DFT results

- MnFe3Ni in I4mm, no. 107: DFT-HSE06 net magnetic moment 2.59 μB per atom